Simulation summary

## a-Al30.8Zr7.7O61.5
r2SCAN+rVV10 results
remark: a learned potential made the glass
mass density: 3.78 g/cm3

## amorphous germanium-tellurium-selenium (48 at.% Ge, 14 at.% Te and 38 at.% Se)
r2SCAN+rVV10 results
remark: a learned potential made the glass
mass density: 4.968 g/cm3
Young's modulus (Y): 28.042 GPa
average coordination number: 2.923
average nearest-neighbor bond length: 2.552 Å
formation energy per atom (E_form): -0.077 eV/atom

## amorphous Al52Ti26Zr13Bi9 oxide
r2SCAN+rVV10 results
remark: a learned potential made the glass
mass density: 4.433 g/cm3
Young's modulus (Y): 125.691 GPa
average number of nearest neighbors per cation: 5.291
average nearest-neighbor bond length: 1.951 Å
formation energy per atom (E_form): -3.150 eV/atom

## amorphous indium-germanium-tellurium (12 at.% In, 38 at.% Ge and 50 at.% Te)
r2SCAN+rVV10 results
remark: a learned potential made the glass
mass density: 5.64 g/cm3

## cobalt-silicon-boron amorphous alloy (61 at.% Co, 6 at.% Si and 33 at.% B)
r2SCAN results
remark: a learned potential made the glass
mass density: 7.639 g/cm3
average coordination number: 11.575
average nearest-neighbor bond length: 2.321 Å
formation energy per atom (E_form): -0.072 eV/atom

## a-Ta20.9Mg13.4O65.7
r2SCAN+rVV10 results
remark: a learned potential made the glass
mass density: 6.87 g/cm3

## amorphous germanium-phosphorus-tellurium-selenium (10 at.% Ge, 5 at.% P, 7 at.% Te and 78 at.% Se)
r2SCAN+rVV10 results
remark: a learned potential made the glass
mass density: 4.297 g/cm3
Young's modulus (Y): 14.187 GPa
average coordination number: 2.284
average nearest-neighbor bond length: 2.388 Å
formation energy per atom (E_form): -0.009 eV/atom

## a-Hf20.7Ti8.9Ta3.3O67.2
r2SCAN+rVV10 results
remark: a learned potential made the glass
mass density: 7.95 g/cm3